Calculated properties

| compound | space group | method | result |
|---|---|---|---|
| LuTaP2Cl2 | R-3m, rhombohedral | PET-OMat-S (machine-learned potential) | G_VRH 16.93 GPa; Hill Young's modulus EH 46.11 GPa; single-crystal elastic constant C11 96.61 GPa; single-crystal elastic constant C12 66.15 GPa; single-crystal elastic constant C13 45.46 GPa; single-crystal elastic constant C33 50.15 GPa |
| YSc2In2N5 | Imm2 | DFT-LDA | G_VRH 119.3 GPa; Hill Young's modulus EH 298.4 GPa; Poisson's ratio νH in the Hill approximation 0.250; longitudinal wave speed cL in a polycrystal 7.374 km/s; transverse wave speed cT in a polycrystalline solid 4.256 km/s |